Computed values

PBE+SOC run on Ga2PSb (#156), in the unit cell of In2PSb (remark: doubtful: so small a gap may close between the k-points) finished: computed bandgap = 0.0 eV
PW91 run on antifluorite sodium telluride, +1.6% uniaxial strain parallel to [111] finished: computed bandgap = 2.0 eV
DFT-PBE run on Ti6GaSb (#187), at 2.5 gigapascals finished: computed bandgap = 0.0 eV
AM05 run on SnGeSi2O8 (#10), -1.2% (001) biaxial strain finished: computed bandgap = 2.3 eV
DFT-PBE run on Sc5AlN6 (#12), +0.8% (001) biaxial strain finished: computed bandgap = 0.2 eV
DFT-PBEsol run on InAlO3 (R3), -1.5% biaxial strain in the (0001) plane finished: computed bandgap = 2.7 eV
PW91 run on WTaS4 (#164) finished: computed bandgap = 0.0 eV
HSE06@PBE run on CdZn3S2Te2 (#115) finished: computed bandgap = 1.6 eV